Calculated properties

HSE06 run on CrSbPoO6 (P-31c) finished: theoretical band gap = 3.47 eV